{"compound": "Al3CoRu2", "space_group": "Cmmm, #65", "method": "BEEF-vdW", "remark": "doubtful: it includes the strain energy of another functional's geometry", "formation energy [eV per atom]": -0.65}
{"compound": "AlAgGeS4", "space_group": "C2, #5", "method": "GGA-PBEsol", "remark": "doubtful: it relaxed to a cell whose proportions differ from the given one's by over 8%", "strong-absorption onset (α = 10 μm⁻¹) [eV]": 2.643, "power reflection coefficient at 589 nm [%]": 24.80, "n(589 nm)": 2.939, "extinction coefficient at 589 nm": 0.343, "n(193 nm)": 2.249, "extinction coefficient at 193 nm": 1.830}
{"compound": "Ir2Co5", "space_group": "R-3m", "system": "+2.25% biaxial strain in the (0001) plane, other dimensions held", "method": "r²SCAN", "N(E) within ~0.2 eV of E_F [states/eV per atom]": 0.942, "degree of spin polarisation around E_F [%]": -68.15, "maximum local spin moment [μB]": 2.018}
{"compound": "Sn2Pb2S3Te", "space_group": "Cm, #8", "method": "r²SCAN", "median energy of optical excitations [eV]": 2.679}